A (100)-cut slab of YScGa (film thickness ~8 Å, plane indexed on the ordered lattice, Cd replacing the outermost Ga atoms) was studied in LDA, where its density of states within about 0.2 eV of the Fermi energy equals 1.489 states/eV per atom.

Within r²SCAN+SOC, a neutral K vacancy (9-fold site) in KTaS5 (P21/c) (56-atom cell, from the pure elements) (remark: doubtful: it includes the strain energy of another functional's geometry) is found to have an E_f of 3.81 eV.

Within r2SCAN, the (001) surface of BaNiSb (P213) (13.6 Å film) is found to have a nearest-neighbor distance averaged over all atoms of 2.644 Å, a slab thickness between the outermost nuclei of 12.10 Å and a minimum nearest-neighbour distance of 2.390 Å.

Within r2SCAN, the (100) tetragonal Sr5Se4Te surface (I4/m, No. 87) (t_film = 9.9 Å) is found to have an electron affinity of 2.03 eV.

the (100) orthorhombic Y3Ir surface (Pnma, No. 62) (t_film = 7.2 Å) was studied in LDA (remark: doubtful: it includes the strain energy of another functional's geometry), where its surface energy σ equals 1.54 J m⁻².

Within HSE06, the (001) surface of ZrTiGe (I4/mmm) (14.8 Å film) is found to have a computed E_gap of 0.00 eV.

the (110) cubic Pd2AuBi surface (Fm-3m, No. 225) (t_film = 7.0 Å) was studied in HSE06 (remark: doubtful: it includes the strain energy of another functional's geometry), where its surface energy σ equals 0.79 J m⁻².

Within HSEsol, an In_Co⁰ center in tetragonal LaCoIn5 (P4/mmm, No. 123) (28-atom simulation cell) is found to have a density of states within about 0.4 eV of the Fermi energy of 0.379 states/eV per atom.